| Crystal | Symmetry | Theory | Shear modulus [GPa] | Young's modulus [GPa] |
|---|---|---|---|---|
| tetragonal Li2CaSiO4 | I-42m | r2SCAN+rVV10 | 63 | 158 |